optB86b-vdW on r2SCAN geometries gives hafnium impurity atoms dissolved in V₂N (vanadium nitride) (P-31m, no. 162) (chemical potentials bounded by the elemental phases or spontaneous vacancy formation, competing compounds not considered) (remark: the same calculation in r2SCAN missed its lab check) an equilibrium Ea for V-vacancy-assisted diffusion from the ground-state site, V-rich of 5.22 eV and an activation energy for V-vacancy-mediated diffusion at equilibrium under N-rich conditions, referenced to the most stable site of 3.57 eV. optB86b-vdW on r2SCAN geometries predicts that dissolved Au in VN (P-6m2) (rich limits set by the pure elements or spontaneous vacancies, ignoring other compounds) (remark: the same calculation in r2SCAN missed its lab check; this route is in doubt) has an equilibrium Ea for V-vacancy-assisted diffusion from the ground-state site, V-rich of 7.05 eV, an activation energy for N-vacancy-mediated diffusion at equilibrium under V-rich conditions, referenced to the most stable site of 5.03 eV, an activation energy for V-vacancy-mediated diffusion at equilibrium under N-rich conditions, referenced to the most stable site of 4.32 eV and a N-rich equilibrium activation enthalpy of diffusion via V_N, with its most stable site as the zero of energy of 13.23 eV.